First-principles data

With r2SCAN+rVV10 with HSE06 band edges, we obtain for the 2D heterostructure MoTeSe/PbI2 a CBO (MoTeSe − PbI2) of 0.159 eV. With r2SCAN+rVV10 with HSE06 band edges, we obtain for the 2D heterostructure MoS2/PbI2 a CBO (MoS2 − PbI2) of 0.166 eV. Calculations on the 2D heterostructure GaTe/Bi2Te3 with r2SCAN+rVV10 with HSE06 band edges yield a CBO (GaTe − Bi2Te3) of 1.561 eV. With r2SCAN+rVV10 with HSE06 band edges, we obtain for the 2D heterostructure Bi2Te3/SnS (remark: unreliable, as it has next to no gap) a CBO (Bi2Te3 − SnS) of -2.036 eV. Calculations on the 2D heterostructure WS2/PbI2 with r2SCAN+rVV10 with HSE06 band edges yield a CBO (WS2 − PbI2) of 0.520 eV. Calculations on the 2D heterostructure BiBrTe/BiOBr with r2SCAN+rVV10 with HSE06 band edges yield a CBO (BiBrTe − BiOBr) of 0.301 eV. With r2SCAN+rVV10 with HSE06 band edges, we obtain for the 2D heterostructure Bi2Te2S/PtO2 a CBO (Bi2Te2S − PtO2) of -0.548 eV. Calculations on the 2D heterostructure HgI2/In2Se3-tet with r2SCAN+rVV10 with HSE06 band edges yield a CBO (HgI2 − In2Se3-tet) of 0.090 eV. Calculations on PtSTe on phosphorene with r2SCAN+rVV10 with HSE06 band edges yield a CBO (PtSTe − phosphorene) of -0.027 eV. Calculations on the 2D heterostructure In2Se3-tet/Bi2Se3 with r2SCAN+rVV10 with HSE06 band edges (remark: unreliable, as it has next to no gap) yield a CBO (In2Se3-tet − Bi2Se3) of 1.489 eV. With r2SCAN+rVV10 with HSE06 band edges, we obtain for the 2D heterostructure PtSTe/PbI2 a CBO (PtSTe − PbI2) of 0.591 eV.